reactant complex of the gas-phase ligand exchange Ta((CH3)3CN)(N(CH3)2)3 + BH3 → TaH((CH3)3CN)(N(CH3)2)2 + BH2N(CH3)2, calculated as a singlet; ωB97X-D3(BJ); Ta-N distance (bond that the reaction breaks): 1.98 Å; Ta-N Mayer bond order (bond that the reaction breaks): 1.20; B-H distance (bond that the reaction breaks): 1.27 Å; B-H Mayer bond order (bond that the reaction breaks): 0.68; Ta-H distance (bond that the reaction forms): 2.10 Å; Ta-H Mayer bond order (bond that the reaction forms): 0.28